r2SCAN+rVV10 run on bare Cu(111), isopropoxodimethylaluminium adsorbed on a full inhibitor layer of acetic acid (bound by AcOH → C2H3O2* + ½ H2; 6.7 per nm²), 1.48 nm² cell (remark: the inhibitors move aside, over an unknown barrier) finished: closest approach of the molecule's C to any surface Cu atom = 2.11 angstrom, shortest distance from the molecule's Al to an inhibitor's O = 1.79 angstrom, precursor Al height above the top non-hydrogen atom of the undisturbed layer = 0.0 angstrom, net molecular charge in the adsorbed state (Bader partitioning) = 0.39 e